{"formula": "rutile SnO2", "sg": "P42/mnm", "case": "Ta on Sn's site next to Zn on Sn's site, charge 0, spin 1/2, about Cs symmetry, nucleus: Ta with 6 O at 1.86 to 2.09 Å, part of the defect, 4.92 Å from the atom with the most spin", "xc": "HSE06", "remark": "transition-metal guests' couplings missed their lab check; the PAW potential made test molecules' isotropic parts too large; the isotropic part lacks core polarization; in a test radical the isotropic part was over 25% off the all-electron value", "¹⁸¹Ta principal hyperfine constant of smallest magnitude [MHz]": -0.02, "¹⁸¹Ta principal hyperfine constant of second-largest magnitude [MHz]": -0.06, "largest-magnitude principal value of A(¹⁸¹Ta) [MHz]": 0.19}